We ran hybrid DFT (HSE06) on half-Heusler MnCoTe and found that its density of states within about 0.2 eV of the Fermi level is 0.361 states/eV per atom, its spin polarisation near the Fermi level is 95.81 % and its largest spin moment on one atom is 4.282 μB.
When Ti₂GaAl intermetallic [Fm-3m] (keeping the Sc₂GaAl lattice) is calculated with WC, the density of states within about 0.2 eV of the Fermi level is 1.589 states/eV per atom, the mean Fermi velocity is 2.296 10⁵ m/s, the spin polarisation near the Fermi level is 4.02 % and the largest spin moment on one atom is 0.163 μB.
When ZnSc₄C₂S [P-6m2] is calculated with DFT-PBEsol, the density of states within about 0.2 eV of the Fermi level is 0.780 states/eV per atom, the shear modulus (Hill average) is 31.14 GPa, the Young's modulus (Hill average) is 82.89 GPa, the elastic constant C11 is 197.1 GPa, the elastic constant C12 is 64.23 GPa and the elastic constant C13 is 60.27 GPa.
When TaV₂N₃ (tantalum vanadium nitride) [P4/mmm] is calculated with DFT (r2SCAN), the density of states within about 0.2 eV of the Fermi level is 0.715 states/eV per atom, the shear modulus (Hill average) is 96.26 GPa, the Young's modulus (Hill average) is 259.7 GPa, the elastic constant C11 is 512.3 GPa, the elastic constant C12 is 154.6 GPa and the elastic constant C13 is 186.2 GPa.
When CsCl-type CoSi [Pm-3m] (+1% uniaxial strain along [001]) is calculated with DFT (LDA), the density of states within about 0.2 eV of the Fermi level is 0.968 states/eV per atom, the mean Fermi velocity is 2.659 10⁵ m/s, the spin polarisation near the Fermi level is -28.25 %, the largest spin moment on one atom is 0.218 μB, the energy relative to the unstrained cell is -0.154 meV/atom and the uniaxial stress, positive in tension is -0.517 GPa.
When Ag4Al [Cmmm] is calculated with GAM, the density of states within about 0.2 eV of the Fermi level is 0.298 states/eV per atom.
We ran hybrid DFT (HSE06) on SrLa₂Zn₃ intermetallic [P4/mmm] and found that its density of states within about 0.2 eV of the Fermi level is 0.580 states/eV per atom.
We ran DFT (LDA) on CrSeTe [P3m1] and found that its density of states within about 0.2 eV of the Fermi level is 0.562 states/eV per atom, its mean Fermi velocity is 4.068 10⁵ m/s, its spin polarisation near the Fermi level is 56.29 % and its largest spin moment on one atom is 2.571 μB.
When Mo₂AuC (molybdenum gold carbide) [R3m] is calculated with hybrid DFT (HSE06), the density of states within about 0.2 eV of the Fermi level is 0.615 states/eV per atom and the mean Fermi velocity is 3.682 10⁵ m/s.
When Zr₃TiO (zirconium titanium oxide) [Pm-3m] is calculated with DFT (LDA), the density of states within about 0.2 eV of the Fermi level is 0.849 states/eV per atom.
When HfTa3CN3 [Amm2] is calculated with TM, the density of states within about 0.2 eV of the Fermi level is 0.298 states/eV per atom.
When Y₄GaPS₂ [P2/m] is calculated with HISS+SOC, the density of states within about 0.2 eV of the Fermi level is 0.164 states/eV per atom.
When LaInSi₂ (lanthanum indium silicide) [P-3m1] is calculated with SCAN, the density of states within about 0.2 eV of the Fermi level is 0.274 states/eV per atom.
When Sc₃Pb intermetallic [Pm-3m] is calculated with HISS, the density of states within about 0.2 eV of the Fermi level is 1.750 states/eV per atom and the mean Fermi velocity is 2.507 10⁵ m/s.
When TiZr₂S₂Se₄ [C2/m] (under biaxial strain of +2.25% in the (010) plane) is calculated with DFT (LDA), the density of states within about 0.2 eV of the Fermi level is 0.125 states/eV per atom.
When HfTi2N2 [Immm] is calculated with DFT (r2SCAN), the density of states within about 0.2 eV of the Fermi level is 0.388 states/eV per atom, the Drude plasma energy (mean over directions) is 4.085 eV and the resistivity times mean free path, ρλ (mean over directions) is 13.95 10⁻¹⁶ Ω m².